First-principles data

Po(SeO3)2 in P-3 by r2SCAN+rVV10 -> atomic volume 15.7 Å³/atom
Tl<sub>2</sub>TeBr<sub>6</sub> in Fm-3m, cubic by DFT (r2SCAN) -> high-frequency dielectric constant ε<sub>∞</sub> 5.11
VLi<sub>2</sub>NaO<sub>4</sub> in I-42m, tetragonal by G₀W₀@r2SCAN -> computed difference between the direct and fundamental band gaps (G0W0+SOC) 0.11 eV
NiAl2 in Fm-3m by DFT-PBEsol -> atomic volume 14.9 Å³/atom